{"compound": "OH-terminated amorphous InGaZnO4 (6.9 OH nm⁻²)", "system": "surface Ga atom (bonded to 5 O; 4.4 Å below the adsorbate-free surface's top heavy atom) beside reacted SiH2I2 (split into SiH2 (on O), I (on Zn) and I (on In)), coverage 0.86 per nm²", "method": "PBEsol ΔSCF on r2SCAN+rVV10 geometries", "remark": "its lab check passed, but had no case like this; one small patch, and a learned potential made the glass; the surface is metastable, as it has a lower form; other products may be lower", "core-level Ga 2p3/2 binding-energy shift (relative to the substrate's own line) [eV]": 0.24}